Sr<sub>3</sub>ScBi<sub>3</sub> (C2/m) by r²SCAN+rVV10 -> valence-band separation E<sub>v1</sub> − E<sub>v2</sub> 0.20 eV
Hg5At2 (C2/m) by r²SCAN+rVV10 -> valence-band separation E<sub>v1</sub> − E<sub>v2</sub> 0.23 eV
NaTaBr<sub>6</sub> (R-3) by r²SCAN+rVV10 -> valence-band separation E<sub>v1</sub> − E<sub>v2</sub> 0.01 eV
Pb<sub>2</sub>YTaO<sub>6</sub> (C2/m) by r²SCAN -> valence-band separation E<sub>v1</sub> − E<sub>v2</sub> 0.79 eV
C<sub>15</sub>H<sub>15</sub>N<sub>3</sub>O<sub>2</sub>S (P-1) by r²SCAN+rVV10 -> valence-band separation E<sub>v1</sub> − E<sub>v2</sub> 0.06 eV
La<sub>2</sub>Se<sub>3</sub> (dilanthanum triselenide) (R-3c) by r²SCAN+rVV10 -> valence-band separation E<sub>v1</sub> − E<sub>v2</sub> 0.00 eV
RbAsSeO<sub>6</sub> (P312) by r²SCAN -> valence-band separation E<sub>v1</sub> − E<sub>v2</sub> 0.01 eV
CaCeAg<sub>2</sub>Br<sub>8</sub> (P2/m) by r²SCAN+rVV10 -> valence-band separation E<sub>v1</sub> − E<sub>v2</sub> 0.19 eV
Ca<sub>3</sub>SnI<sub>2</sub> (Immm) by r²SCAN+rVV10 -> valence-band separation E<sub>v1</sub> − E<sub>v2</sub> 0.83 eV
GaSbO<sub>3</sub> (R-3) by r²SCAN+rVV10 -> valence-band separation E<sub>v1</sub> − E<sub>v2</sub> 1.00 eV
SmCuOTe (P4/nmm) by r²SCAN -> valence-band separation E<sub>v1</sub> − E<sub>v2</sub> 0.00 eV
Co<sub>2</sub>Sn<sub>3</sub>S<sub>3</sub> (R-3) by r²SCAN -> valence-band separation E<sub>v1</sub> − E<sub>v2</sub> 0.42 eV
C<sub>2</sub>H<sub>9</sub>Cl<sub>2</sub>N<sub>5</sub> (P2<sub>1</sub>/c) by r²SCAN+rVV10 -> valence-band separation E<sub>v1</sub> − E<sub>v2</sub> 0.00 eV
TlYO<sub>3</sub> (R-3) by r²SCAN -> valence-band separation E<sub>v1</sub> − E<sub>v2</sub> 0.00 eV
RbK2InCl6 (R3, #146) by r²SCAN+rVV10 -> valence-band separation E<sub>v1</sub> − E<sub>v2</sub> 0.00 eV
NaCaPaS<sub>4</sub> (Imma) by r²SCAN+rVV10 -> valence-band separation E<sub>v1</sub> − E<sub>v2</sub> 0.36 eV
Ba2CuZn2P3 (P63/mmc) by r²SCAN -> valence-band separation E<sub>v1</sub> − E<sub>v2</sub> 0.00 eV
KAg<sub>3</sub>Cl<sub>4</sub> (I-42m) by r²SCAN+rVV10 -> valence-band separation E<sub>v1</sub> − E<sub>v2</sub> 0.67 eV
KSb(SO<sub>4</sub>)<sub>2</sub> (P2<sub>1</sub>/c) by r²SCAN -> valence-band separation E<sub>v1</sub> − E<sub>v2</sub> 0.00 eV
Na<sub>3</sub>Cd<sub>2</sub>SbO<sub>6</sub> (C2/m) by r²SCAN -> valence-band separation E<sub>v1</sub> − E<sub>v2</sub> 0.01 eV
BiSbTe<sub>3</sub> (R3m) by r²SCAN+rVV10 -> valence-band separation E<sub>v1</sub> − E<sub>v2</sub> 0.97 eV
SrWO4 (P4/nbm) by r²SCAN -> valence-band separation E<sub>v1</sub> − E<sub>v2</sub> 0.00 eV
KAgSrCl<sub>4</sub> (P2<sub>1</sub>/m) by r²SCAN+rVV10 -> valence-band separation E<sub>v1</sub> − E<sub>v2</sub> 0.00 eV
Ca<sub>2</sub>LaTaO<sub>6</sub> (Pc) by r²SCAN -> valence-band separation E<sub>v1</sub> − E<sub>v2</sub> 0.00 eV